First-principles data

According to DFT (r2SCAN), orthorhombic InAuPt2 in Cmmm, orthorhombic has a nearest-neighbour bond length d(Pt–Au) of 2.84 Å and a nearest-neighbour bond length d(Pt–In) of 2.84 Å.